First-principles data

## CaNb on amorphous HfSiO4
DFT (r2SCAN) results
remark: a learned potential made the glass
work function of the parted electrode: 2.724 eV
unrelaxed work of separation: 2.600 J/m²

## Zr3Mg on amorphous Al2O3
DFT (r2SCAN) results
remark: a learned potential made the glass
work function of the parted electrode: 3.388 eV
unrelaxed work of separation: 2.769 J/m²